Simulation summary

1. LaCuSb2O7Cl (P4/mmm), at 3 GPa: r2SCAN meta-GGA net magnetization 0.09 Bohr magnetons per atom